Within r²SCAN shifted to the HSE06 gap, barium aluminum silicate (P-3m1) is found to have a direct optical absorption onset E_onset at 1 μm⁻¹ of 6.92 eV, a computed absorption onset relative to the band gap of 0.92 eV, a direct optical absorption onset E_onset at 10 μm⁻¹ of 8.11 eV, an absorption coefficient at 589 nm from direct transitions of 0.00 per μm and a theoretical maximum power conversion efficiency of a 0.5 μm thick solar cell from direct absorption of 0.0 %.

Within r²SCAN shifted to the HSE06 gap, Y₂RhSbO₇ (Imma) is found to have a direct optical absorption onset E_onset at 1 μm⁻¹ of 3.69 eV, a computed absorption onset relative to the band gap of 0.95 eV, a direct optical absorption onset E_onset at 10 μm⁻¹ of 4.02 eV, an absorption coefficient at 589 nm from direct transitions of 0.00 per μm and a theoretical maximum power conversion efficiency of a 0.5 μm thick solar cell from direct absorption of 0.9 %.